Calculated properties

Calculations on an F atom (bonded to Si) of intact adsorbed SiF4 on a-Al2O3 (7.2 F/nm²) (coverage 0.90 per nm²) with r2SCAN ΔSCF on r2SCAN+rVV10 geometries (remark: not checked against measurements; one small patch, and a learned potential made the glass; the surface is metastable, as it has a lower form; at best metastable, as a reacted form is lower; a bond of the surface opens) yield a core-level F 1s binding-energy shift (relative to F bonded to Si in gaseous SiF4) of -1.25 eV, an initial-state part of the F 1s shift (relative to F bonded to Si in gaseous SiF4) of -0.12 eV and a final-state (screening) part of the F 1s shift (relative to F bonded to Si in gaseous SiF4) of -1.13 eV.
With PBEsol ΔSCF on r2SCAN+rVV10 geometries, we obtain for an F atom (bonded to Si of the surface) of reacted XeF2 (split into FHOXe (with OH from the slab, with no bond to the surface) and F (on Si)) on α-cristobalite SiO2(101) surface with 4.9 single silanol groups per nm² (coverage 0.61 per nm²) (remark: not checked against measurements; other products may be lower) a core-level F 1s binding-energy shift (relative to F bonded to Xe in gaseous XeF2) of 0.93 eV.